Simulation summary

- rock-salt magnesium oxide, substitutional N on the O site neighboring the O vacancy, charge 0, spin 1/2, about C2v symmetry, nucleus: Mg with 5 O at 2.02 to 2.10 Å, 3.12 Å from the atom with the most spin, mean of 2 alike: DD-PBE0 on HSE06 geometries (remark: the isotropic part lacks core polarization) isotropic ²⁵Mg hyperfine coupling a -12.0 MHz, axial ²⁵Mg hyperfine coupling b (A∥ = a + 2b) -1.42 MHz
- BN (F-43m), Mg on B's site next to interstitial H, charge -1, spin 1/2, about C3v symmetry, nucleus: Mg with 1 H at 1.67 Å and 4 N at 1.80 to 1.85 Å, part of the defect, 1.67 Å from the atom with the most spin: r²SCAN on HSE06 geometries (remark: this charge is never the stable one; the isotropic part lacks core polarization) isotropic ²⁵Mg hyperfine coupling a 1.84 MHz, axial ²⁵Mg hyperfine coupling b (A∥ = a + 2b) -1.55 MHz